compound; space group; theory; aggregate shear-wave velocity VS [km/s]; Debye temperature from elastic constants [K]
KRb3Li4Te4; I4mm; PBEsol; 1.749; 184.6
Ni3Co3Cr2; Fmmm, orthorhombic; MEAM (force field); 3.017; 451.5
PdCo5; P4/mmm, tetragonal; PBEsol; 3.194; 475.9
Y4Sb2PBi; P4/mmm, tetragonal; PET-OMat-S (machine-learned potential); 2.386; 257.9
TiSbP3; Pm, monoclinic; r2SCAN; 2.553; 320.8
MgCa2S3; Immm, orthorhombic; PBEsol; 4.001; 480.1
ordered Ba2NBr0.25Cl0.25I0.5; P2/m, monoclinic; SevenNet-0 (machine-learned potential); 1.703; 181.0
TaSiGe; P3112; PBEsol; 3.571; 475.8
GaAlTe3; Cc; PBEsol; 1.827; 192.7
CoFeLaAsN; Cmc2_1, orthorhombic; MACE-MPA-0 (machine-learned potential); 2.691; 368.5
ordered Ta0.5Nb0.5CrMo4; C2/m, monoclinic; PET-OMat-S (machine-learned potential); 3.064; 409.6
SnAu2BaSeS3; P1, triclinic; PET-OMat-S (machine-learned potential); 1.161; 127.3
Hf2AlGa5; Cmmm; MACE-MPA-0 (machine-learned potential); 2.907; 372.4
V3TiB4; Cm, monoclinic; MACE-MPA-0 (machine-learned potential); 5.986; 932.2
ordered PbCdSn2Te1.5S2.5; Cm, monoclinic; PET-OMat-S (machine-learned potential); 1.425; 155.0
PdPtGe2; Pmn2_1, orthorhombic; PBEsol; 2.281; 302.1
ZrPtNi2Pd2; Imm2; PBEsol; 2.713; 373.6
CuAg3Cd2Ge2S4Se4; C2; PET-OMat-S (machine-learned potential); 1.859; 214.3
Be4Sn4P6BiSb; P1, triclinic; PET-OMat-S (machine-learned potential); 2.894; 339.3
ordered Ta0.25Nb0.75Pt3; Fmm2, orthorhombic; PET-OMat-S (machine-learned potential); 2.292; 304.1
Ti3Pd3Si2Ge; P-6; PET-MAD-S 1.6 (machine-learned potential); 3.323; 447.8
Mn3Co2IrSi6; C2/m; r2SCAN; 3.531; 531.5
Ta2Zr2Mg5; Immm, orthorhombic; HSE06; 2.875; 341.0
ordered CsRbTe0.5Se0.5; Imma, orthorhombic; SevenNet-0 (machine-learned potential); 1.141; 101.9
Hf2Zr3TiIn2; Fmmm; PET-OMat-S (machine-learned potential); 2.301; 274.6
Ba3SrSe3Te; Pmmm; r2SCAN; 2.157; 213.8
CdPb3Ta4O14; R-3m; MACE-MPA-0+D3(BJ) (machine-learned potential); 3.022; 418.2
Cu10AuAg5; Immm, orthorhombic; PET-MAD-S 1.6 (machine-learned potential); 2.013; 280.9
Sn2In3Sr3GeH3; R3, rhombohedral; r2SCAN; 2.341; 267.7
PtRu2W; Cmcm, orthorhombic; PBEsol; 3.384; 462.9
Ir6Co2RhTi3; P2/m, monoclinic; PET-OMat-S (machine-learned potential); 3.064; 422.0
SrAgAuSiTe3Se; P1; PBEsol; 1.128; 123.8